r2SCAN shifted to the HSE06 gap + spin-orbit coupling predicts that monoclinic Bi2SnS4 (space group C2/m) has a calculated onset above band gap of 0.25 eV, an onset of direct absorption at 10 per μm of 1.09 eV, a direct absorption at 589 nm of 38 per μm and an efficiency of an ideal solar cell 0.5 μm thick by direct absorption of 11.9 %.
r2SCAN+rVV10 predicts that monoclinic SrGa2Bi (space group P21/m) has a calculated band gap with spin-orbit coupling of 0.00 eV.
r2SCAN+rVV10 shifted to the HSE06 gap gives tetragonal ordered Cs0.25Rb0.75H (space group I4/mmm) a refractive index at long wavelengths of 1.64, an electronic permittivity of 2.69, a refractive index at 589 nm of 1.69, a birefringence at long wavelengths of 0.002, a birefringence at 589 nm of 0.002 and a Abbe number of 16.
r2SCAN+U predicts that monoclinic HfV2O6 (space group Cm) has a volume of 11.2 Å³/atom.
r2SCAN shifted to the HSE06 gap + spin-orbit coupling gives K2HgPo (space group Fm-3m) a direct absorption at 589 nm of 39 per μm and an efficiency of an ideal solar cell 0.5 μm thick by direct absorption of 32.0 %.
HSE06 hybrid DFT predicts that Cs2SrPu3O12 (space group R-3m) has a calculated band gap of 2.73 eV.
r2SCAN meta-GGA gives orthorhombic YMgSi (space group Pnma) an electrons per atom (filled shells, Y 4d) of 2.3, a band centre from the Fermi level (filled shells, Y 4d) of -2.04 eV, an electrons per atom (filled shells, Si 3p) of 3.7 and a band centre from the Fermi level (filled shells, Si 3p) of -2.56 eV.
r2SCAN meta-GGA predicts that cubic Mo3PdPtN (space group P213) has a unscreened plasma energy of free electrons of 1.36 eV, a lowest plasmon of 20.38 eV, a sunlight absorbed by an opaque piece of 34 %, a daylight through a 10 nm film of 10 % and a mean interband ε2 from 800 to 2500 nm of 69.
r2SCAN meta-GGA predicts that hexagonal TiMnSi (space group P-62m) has a nearest neighbours (Mn–Si) of 2.40 Å and a nearest neighbours (Ti–Si) of 2.64 Å.
r2SCAN+rVV10 shifted to the HSE06 gap gives monoclinic Rb3Ba2US6 (space group C2/m) an onset of direct absorption at 1 per μm of 3.33 eV, a calculated onset above band gap of 0.61 eV, an onset of direct absorption at 10 per μm of 3.72 eV, a direct absorption at 589 nm of 0.00 per μm and an efficiency of an ideal solar cell 0.5 μm thick by direct absorption of 2.2 %.
r2SCAN meta-GGA gives tetragonal Zr4FeRh (space group I422) a states at the Fermi level per eV per atom of its element (Zr 4d) of 1.00, a states at the Fermi level per eV per atom of its element (Fe 3d) of 0.61 and a states at the Fermi level per eV per atom of its element (Rh 4d) of 0.26.
r2SCAN meta-GGA gives tetragonal Ca3Ni4Si4N3 (space group I4/mmm) a shear modulus of 61.4 GPa, a Young's modulus of 159 GPa, a Poisson ratio of 0.30, a density of 4.38 g/cm³, a hydrostatic bulk modulus of 129 GPa and a universal anisotropy index of 0.86.